DFT results

optB88-vdW//rev-vdW-DF2 run on cyclo[C(CH)CHCHCHCH]* → cyclo[C(C)CHCHCHCH]* + H* on Ir(211) (remark: the same calculation in rev-vdW-DF2 missed its lab check) finished: activation barrier from the adsorbed reactant = 0.50 eV
LAK ΔSCF on r2SCAN geometries run on InGaZnO4 (amorphous, low density, 5.24 g/cm³), In atom (neighbours O at 2.01, 2.02, 2.11 and 2.12 Å; nearest metal Ga at 3.24 Å; 2.64 Å from the defect) at interstitial H (charge +1; as a hydroxyl; nearest metals Zn at 2.4 Å, In at 2.6 Å, In at 2.9 Å, In at 3.1 Å and Ga at 3.2 Å) (remark: not checked against measurements; a learned potential made the glass; without the cell's charged background, about 0.2 eV higher per unit of positive charge) finished: core-level In 3d binding-energy shift (relative to its element's mean in the defect-free film) = 0.67 eV
r2SCAN meta-GGA run on diamond cubic Si [Fd-3m, no. 227], O-N pair (O_{i}–N_{Si}), charge 0, C1 symmetry, local vibrational mode: the 4th highest of 4 finished: share of the mode's kinetic energy (on a Si 1.64 Å from the defect's O) = 0.41, share of the mode's kinetic energy (on a Si 1.62 Å from the defect's O) = 0.39, share of the mode's kinetic energy (on the defect's O) = 0.10, share of the mode's kinetic energy (on the defect's N) = 0.05, share of the mode's kinetic energy (on a Si 1.81 Å from the defect's N) = 0.03
r2SCAN+rVV10 run on a-HfO2 (6.7 OH/nm²), reaction OH* + iPrOH → OiPr* + H2O (iPrOH = isopropanol), lateral cell area: 1.19 nm² (remark: one patch of a glass that a learned potential made) finished: Bader charge of the reacting Hf atom at the transition state = 2.74 e, Bader charge of the reacting H atom at the transition state = 0.62 e